amorphous In-Zn oxide (In:Zn = 1:2), O atom (bonded to 2 In and 2 Zn at 1.96 to 2.46 Å), defect-free, quenched sample 2
functional: LAK on r2SCAN geometries
remark: such values missed their lab check; a learned potential made the glass
quadrupole coupling C_Q of ¹⁷O: 3.24 MHz

amorphous In-Ga-Zn-O (In:Ga:Zn = 4:1:1), O atom (bonded to 1 In, 1 Ga and 1 Zn; 2.40 Å from the defect) at interstitial H (charge -1; as H on metal; nearest metals Zn at 1.7 Å, Ga at 1.7 Å, Zn at 2.3 Å, Zn at 2.7 Å and Ga at 3.1 Å)
functional: DFT-r2SCAN
remark: such values missed their lab check; a learned potential made the glass; usually not the lowest form at this charge
quadrupole coupling C_Q of ¹⁷O: 4.39 MHz
field-gradient asymmetry η: 0.40

In2O3 (amorphous), O atom (bonded to 4 In; 3.17 Å from the defect) (the higher in coupling of 2 such) at an O vacancy (charge +2; the missing O was bonded to 3 In; nearest metals In at 2.2 Å, In at 2.4 Å, In at 2.6 Å, In at 3.2 Å and In at 3.6 Å)
functional: DFT-r2SCAN
remark: such values missed their lab check; a learned potential made the glass
quadrupole coupling C_Q of ¹⁷O: -1.78 MHz
field-gradient asymmetry η: 0.38

amorphous In-Ga-O with In:Ga = 3:1, O atom (bonded to 3 In and 1 Ga; to 2 In and 1 Ga without the defect; 2.06 Å from the defect) at an O vacancy (charge +2; the missing O was bonded to 2 In and 2 Ga; nearest metals In at 2.2 Å, Ga at 2.4 Å, In at 2.5 Å, Ga at 2.6 Å and Ga at 3.4 Å)
functional: HSE06 on r2SCAN geometries
remark: such values missed their lab check; a learned potential made the glass; includes a lasting rearrangement of the glass
quadrupole coupling C_Q of ¹⁷O: 3.61 MHz

amorphous In-Zn-O with In:Zn = 1:1, O atom (bonded to 3 In and 1 Zn at 1.99 to 2.52 Å), quenched, defect-free, sample ID 2
functional: r2SCAN with semicore states
remark: such values missed their lab check; a learned potential made the glass
quadrupole coupling C_Q of ¹⁷O: -2.78 MHz

amorphous In-Ga-Zn-O (In:Ga:Zn = 10:1:1), O atom (bonded to 4 In; 3.00 Å from the defect) at an O vacancy holding two H (charge 0; as two H on metals; the missing O was bonded to 3 In; nearest metals In at 1.7 Å, In at 2.3 Å, In at 2.3 Å, In at 3.1 Å and In at 3.6 Å)
functional: LAK on r2SCAN geometries
remark: such values missed their lab check; a learned potential made the glass; the sign means little, as η is near 1
quadrupole coupling C_Q of ¹⁷O: 1.28 MHz

amorphous In-Ga-Zn oxide (In:Ga:Zn = 2:1:2), O atom (bonded to 2 Ga and 2 Zn; 3.48 Å from the defect) at interstitial H (charge -1; as a hydroxyl; nearest metals Zn at 2.5 Å, In at 2.6 Å, Ga at 2.6 Å, Zn at 2.6 Å and Zn at 2.7 Å)
functional: LAK on r2SCAN geometries
remark: such values missed their lab check; a learned potential made the glass; it may ionize in a larger cell; metals trap two of the electrons, and in HSE06 such forms are almost never as stable as charge +1
quadrupole coupling C_Q of ¹⁷O: 1.57 MHz

amorphous InGaZnO4 with a low mass density of 5.53 g cm⁻³, O atom (neighbours Ga at 1.84 Å (which has 4 O), Zn at 2.04 Å (5 O), In at 2.15 Å (5 O), In at 2.50 Å (5 O); 2.38 Å from the defect) at an O vacancy holding one H (charge +1; as H on metal; the missing O was bonded to 3 Ga and 1 Zn; nearest metals Ga at 2.1 Å, Zn at 2.2 Å, Ga at 2.4 Å, Ga at 2.5 Å and Ga at 3.1 Å)
functional: HSE06 on r2SCAN geometries
remark: such values missed their lab check; a learned potential made the glass; the structure isn't a minimum in HSE06
quadrupole coupling C_Q of ¹⁷O: 3.76 MHz
field-gradient asymmetry η: 0.70